| compound | system | method | remark | E_a(from adsorbed state, 250 °C) in the Arrhenius rate law [eV] | log10 of the forward rate constant from the adsorbed state (s⁻¹) at 250 °C | log10 of the rate constant of the reverse reaction in s⁻¹ at 250 °C | log10 of the reaction probability at 250 °C |
|---|---|---|---|---|---|---|---|
| amorphous SiO2 with 4.1 OH per nm² | reaction O-H* + GaMe3 → O-GaMe2* + CH4 (GaMe3 = trimethylgallium), 1.45 nm² cell, gas at 10 Pa | transition-state theory on HSE06-D3(BJ)//r2SCAN+rVV10 | r2SCAN+rVV10 missed its lab check on sticking probabilities; one patch of a glass that a learned potential made; the slab has a lower form | 0.24 | 10.4 | -1.5 | -1.6 |